Computed values

Task: estimate the r²SCAN+rVV10 result for Cu3 Li1 O6 Tc2 (P1̄, #2).
Answer: net magnetization 0.00 μ_B/atom

Task: estimate the DFT (r2SCAN) result for Ca1 Si2 Zn2 (I4/mmm, #139).
Answer: net magnetization 0.00 μ_B/atom